Calculated properties

Formula & Space group & Case & Method & ΔEf [eV] \\
\hline
orthorhombic MgSO₄ & Pmn2₁, no. 31 & neutral O vacancy (site 3 of 3), 24-atom simulation cell, with respect to the elemental phases & hybrid DFT (HSE06) & 3.52 \\